Q: What does transition-state theory on HSE06-D3(BJ)//r2SCAN+rVV10 give for (cyclopentadienyl)indium adsorbed on a full inhibitor layer of (dimethylamino)trimethylsilane (bound by SiMe3(NMe2) + H* → SiC3H9* + C2H7N; 2.5 per nm²) on OH-terminated amorphous HfO2 (6.7 OH nm⁻²) (10 Pa gas pressure, 1.19 nm² cell) (remark: not checked against measurements; one patch of a glass that a learned potential made; with estimated vibrations)?
A: The log10 θeq of the intact molecule at 250 °C, neglecting reactions is -5.7.

Q: What does transition-state theory on optB88-vdW//r2SCAN+rVV10 give for the reaction ZrCp(NMe2)3 → Zr(C5H5)(NMe2)2* + NMe2* (ZrCp(NMe2)3 = (cyclopentadienyl)tris(dimethylamido)zirconium) at a full inhibitor layer of butanethiol (bound by BuSH → C4H9S* + ½ H2; 5.6 per nm²), less one molecule per cell, on clean TiN(100) (10 Pa gas pressure, 1.78 nm² cell) (remark: not checked against measurements; from a constrained structure, not a true saddle; its electronic state is in doubt; the inhibitors move aside, over an unknown barrier; the reference layer relaxed to a lower form; with estimated vibrations)?
A: The log10 of the forward rate constant from the adsorbed state (s⁻¹) at 250 °C is -45.8.